Simulation summary

| Crystal | Symmetry | Theory | Result |
|---|---|---|---|
| Ag2SrCsTe4 | I4mm, no. 107 | r2SCAN+rVV10 | formation energy per atom -0.8 eV atom⁻¹ |
| PdCo2Zr2Hf5 | P4/mbm, no. 127 | DFT-r2SCAN | ρλ product along the least favorable axis 29.3 ×10⁻¹⁶ Ω m² |
| C14H15ClO2S | P-1, no. 2 | r2SCAN+rVV10 shifted to the HSE06 gap | direct absorption edge (α = 1 μm⁻¹) 4.47 eV; computed energy difference ΔE (absorption onset minus band gap) 0.14 eV; direct absorption edge (α = 10 μm⁻¹) 4.56 eV; direct absorption coefficient at 589 nm 0.00 per μm; photovoltaic efficiency limit of a 0.5 μm film from direct optical transitions 0.0 % |
| In3Zr2Mg | Cmmm, no. 65 | DFT-r2SCAN | average interband ε₂ between 800 and 2500 nm 22 |
| TiSbS3 | Pnma | r2SCAN+rVV10 | magnetization M 0.2 μ_B/atom |
| FeB12H12 | P-1 | DFT-HSE06 | computed smallest direct band-gap energy E_g,dir 3.40 eV |
| Bi3O4F | C2/c | r2SCAN shifted to the HSE06 gap | real part of the refractive index for E ∥ b at 589 nm 2.22; refractive index at 589 nm in a direction 15° from the a axis 2.25; refractive index at 589 nm at 25° to the c axis 2.30 |
| LiSr3Os2O9 | P-3m1 | DFT-r2SCAN | formation energy per atom -2.2 eV atom⁻¹ |